First-principles data

r2SCAN with a full core hole predicts that an O atom (neighbours Zn at 1.97 Å (which has 4 O), Zn at 2.07 Å (5 O), In at 2.13 Å (6 O), In at 2.29 Å (6 O)) in amorphous In-Ga-Zn oxide (In:Ga:Zn = 1:1:2) (defect-free, quenched sample 8, 1 eV broadening, energy scale calibrated to ZnO's measured peak) (remark: not checked against measurements; a learned potential made the glass) has an O K-edge XANES peak height (absolute cross section, peak 1 of 3) of 1.11 Mb, a peak absorption cross section at the oxygen K edge (2nd peak out of 3) of 0.79 Mb and an oxygen K-edge X-ray absorption cross section at peak 3 of 3 of 0.40 Mb. G0W0@ωB97X-D3(BJ)//ωB97X-D3(BJ) predicts that gaseous NbCl5(OH2) (name: aquapentachloroniobium) (remark: not checked against measurements) has a vertical ionization energy from occupied level 13 (counted from the HOMO, degenerate levels as one) of 17.3 eV, a vertical ionization energy from occupied level 14 (counted from the HOMO, degenerate levels as one) of 20.9 eV, a vertical ionization energy from occupied level 15 (counted from the HOMO, degenerate levels as one) of 24.6 eV, a vertical ionization energy from occupied level 16 (counted from the HOMO, degenerate levels as one) of 25.3 eV and a vertical ionization energy from occupied level 17 (counted from the HOMO, degenerate levels as one) of 34.4 eV. PBEsol on r2SCAN geometries predicts that Co substituting for Au (Co_Au) in AuAl2 [Fm-3m, No. 225] (remark: not checked against measurements) has a defect formation energy of dissolved Co, chemical potentials fixed by bulk Co and bulk Au of 0.27 eV. r2SCAN meta-GGA predicts that an In atom (neighbours O at 1.99, 2.06, 2.18, 2.29 and 2.61 Å; nearest metal In at 3.16 Å; 2.46 Å from the defect) at an O vacancy (charge +2; the missing O was bonded to 3 In; nearest metals In at 2.2 Å, In at 2.5 Å, In at 3.1 Å, Ga at 3.5 Å and In at 3.5 Å) in amorphous In-Ga-Zn oxide (In:Ga:Zn = 3:1:1) (remark: such values missed their lab check, which had only other elements; a learned potential made the glass; the sign means little, as η is near 1) has a ¹¹⁵In quadrupolar coupling constant C_Q of -478 MHz and an electric-field-gradient (EFG) asymmetry η of 0.96. PBEsol on r2SCAN geometries gives an interstitial Fe atom in amorphous hydrogenated silicon nitride, a-SiN:H, containing 20 at.% H (mean over cells' lowest sites) (remark: not checked against measurements; the glass is a bond-switching model; this method may prefer other sites; the guest binds to a flaw of the glass in some cells) an acceptor level (1-/0) above Ev of 1.79 eV. r2SCAN meta-GGA predicts that Cl on C's site next to P on C's site in 4H-SiC [P63mc] (4H polytype, charge 0, Cs symmetry, local vibrational mode: the 2nd highest of 3, in a phonon gap) (remark: its lab check passed, but had no case like this) has a harmonic wavenumber of 664 1/cm. RPBE gives Ti segregated to the Ir(111)/Ru(0001) coherent interface (one solute atom per 0.77 nm², matched at 1:1 surface cells, rotated by 0°, Ru strained by 0.5% and 0.5%) (remark: the same calculation in r2SCAN missed its lab check; an idealized interface, with no sites tried inside the Ru; the conductor would break within itself first) a change in ideal work of separation per segregant atom, Rice-Wang thermodynamic model, segregant on the Ir fracture surface (negative if embrittling) of -0.55 eV. PBEsol on HSE06 geometries predicts that a substitutional Au impurity adjacent to a Mn interstitial defect (Au_Si–Mn_i) in c-Si (charge -1, spin 5/2, about C3v symmetry) (remark: not a gapped ground state in this method; sensitive to the k-mesh) has an integrated spin density summed over all Au sites of 0.07 electrons, an integrated spin density summed over all Mn sites of 3.18 electrons and an integrated spin density summed over all Si sites of 1.75 electrons. DFT (PBEsol) gives the band of the skeletal bend at Al bonded to two Cl and two O (mixed with the In-O stretch of OH bonded to Al and In; one mode per cell) at the reacting site before the step O-H* + O-AlCl2* → (O)2AlCl* + HCl (earlier: AlCl3 monomer binds at O-H and loses Cl as HCl) on amorphous InGaZnO4 with 6.9 OH per nm² (1.2 nm² cell) (remark: not checked against measurements; one small patch, and a learned potential made the glass; other bonds also changed, which the equation doesn't show; less sure, as it couples to atoms that were held) an infrared intensity per cell for polarization perpendicular to the surface of 34 km/mol. HSE06 hybrid DFT gives interstitial Ta in GaAl3P4 [P-43m] (an ordered alloy) (remark: a lower state may be missing; this method missed its lab check on levels) an emission FWHM at room temperature for electron capture in charge state +2 of 0.25 eV. G0W0@ωB97X-D3(BJ)//ωB97X-D3(BJ) gives gaseous Hf(NHtBu)(OMe)3 (name: (tert-butylamido)trimethoxohafnium) (remark: not checked against measurements) a vertical ionization energy from occupied level 1 (counted from the HOMO, degenerate levels as one) of 8.3 eV, a vertical ionization energy from occupied level 2 (counted from the HOMO, degenerate levels as one) of 9.9 eV, a vertical ionization energy from occupied level 3 (counted from the HOMO, degenerate levels as one) of 10.2 eV, a vertical ionization energy from occupied level 4 (counted from the HOMO, degenerate levels as one) of 10.5 eV, a vertical ionization energy from occupied level 5 (counted from the HOMO, degenerate levels as one) of 10.9 eV and a vertical ionization energy from occupied level 6 (counted from the HOMO, degenerate levels as one) of 11.1 eV. ωB97M-V/C-PCM//B3LYP-D4 predicts that the GeH2(SiH3)-H cluster modelling SiGe, with its Ge-H bond oxidized by H2O2 + NH3 in aqueous solution (3 further explicit waters, etchant at 1 mol/L, its parts already together, one-step oxidation) (remark: this method missed its lab check) has a G_rel of the reactant complex (RC) at 25 °C, with the infinitely separated reactants set to zero of 37.5 kJ mol⁻¹ and a ΔG of the product complex vs. separated reactants (25 °C) of -322.8 kJ mol⁻¹.